{"compound": "C12H8Br2AuN4", "space_group": "P-1", "method": "r2SCAN+SOC", "remark": "doubtful: the average over energy may be far from the value at the Fermi level itself, and can even change the other way", "density of states within about 0.4 eV of the Fermi energy [states/eV per atom]": 0.104}
{"compound": "GePb7Sn8", "space_group": "P-4", "system": "-2.4% biaxial strain in the (110) plane, other dimensions held", "method": "WC", "density of states within about 0.4 eV of the Fermi energy [states/eV per atom]": 0.174}
{"compound": "Nb2V9", "space_group": "C2/m", "system": "at 6 GPa", "method": "PBEsol", "density of states within about 0.4 eV of the Fermi energy [states/eV per atom]": 1.515}
{"compound": "CrMoN4V2", "space_group": "P-3m1", "system": "P-3m1 order with 9% unlike pairs", "method": "v2-sregTM", "density of states within about 0.4 eV of the Fermi energy [states/eV per atom]": 0.474}
{"compound": "Cu2GaMnSe4", "space_group": "Ama2", "method": "PBEsol", "remark": "not the ground state", "density of states within about 0.4 eV of the Fermi energy [states/eV per atom]": 0.390, "spin polarisation near the Fermi level [%]": 41.88, "largest local magnetic moment (spin contribution) [μ_B]": 3.949, "total energy with respect to the I-42m-ordered phase [meV/atom]": 10.67}
{"compound": "Al4Co5NiTi2", "space_group": "I4/mmm", "system": "+1% uniaxial strain along [001]", "method": "HSE06", "density of states within about 0.4 eV of the Fermi energy [states/eV per atom]": 0.453, "elastic strain energy [meV/atom]": 1.060, "uniaxial stress σ (positive in tension) [GPa]": 1.732}
{"compound": "FeGa3Mn2", "space_group": "P4/mmm", "method": "MS-PBEl", "density of states within about 0.4 eV of the Fermi energy [states/eV per atom]": 0.468, "spin polarisation near the Fermi level [%]": -17.33, "largest local magnetic moment (spin contribution) [μ_B]": 2.791}
{"compound": "Al11Cr4", "space_group": "P-1", "system": "at 12 GPa", "method": "SOGGA", "remark": "doubtful: the cells may differ in a second way, such as a distortion that only some of them made, so their differences needn't come from the stated change", "density of states within about 0.4 eV of the Fermi energy [states/eV per atom]": 0.507, "largest local magnetic moment (spin contribution) [μ_B]": 0.000}
{"compound": "Hf2NbS8Zr", "space_group": "P3m1", "system": "+1.6% uniaxial strain along [1-100]", "method": "r2SCAN+D3(BJ)", "density of states within about 0.4 eV of the Fermi energy [states/eV per atom]": 0.215, "elastic strain energy [meV/atom]": 2.364, "uniaxial stress σ (positive in tension) [GPa]": 2.275}
{"compound": "La3ScAl5Ga6", "space_group": "F222", "method": "PBEsol", "density of states within about 0.4 eV of the Fermi energy [states/eV per atom]": 0.473}
{"compound": "Bi3Ca7O2", "space_group": "I4/mmm", "method": "AM05", "density of states within about 0.4 eV of the Fermi energy [states/eV per atom]": 0.422}
{"compound": "Co4Ge2Si2Ta3", "space_group": "Immm", "system": "on the lattice of Zr3Co4Ge2Si2", "method": "PBEsol", "density of states within about 0.4 eV of the Fermi energy [states/eV per atom]": 0.599, "Voigt–Reuss–Hill shear modulus [GPa]": 92.38, "isotropic Young's modulus in the Voigt–Reuss–Hill (VRH) scheme [GPa]": 232.4, "ν (Hill average)": 0.258, "polycrystalline longitudinal sound velocity [km/s]": 5.192, "S-wave velocity of the polycrystalline material [km/s]": 2.965}
{"compound": "Co2NiRu3TiW", "space_group": "I212121", "system": "at 2 GPa", "method": "BEEF-vdW", "density of states within about 0.4 eV of the Fermi energy [states/eV per atom]": 1.050}
{"compound": "Cd3F2Sn", "space_group": "Cmcm", "system": "at 1 GPa", "method": "revTPSS", "density of states within about 0.4 eV of the Fermi energy [states/eV per atom]": 0.189}
{"compound": "NbTa6W5", "space_group": "Immm", "system": "-0.5% biaxial strain in the (001) plane", "method": "HISS", "density of states within about 0.4 eV of the Fermi energy [states/eV per atom]": 0.712, "elastic strain energy [meV/atom]": 0.504, "half-trace of the in-plane stress tensor (compression negative) [GPa]": -1.087}
{"compound": "NbSTe", "space_group": "F-43m", "method": "HSE06", "density of states within about 0.4 eV of the Fermi energy [states/eV per atom]": 0.494}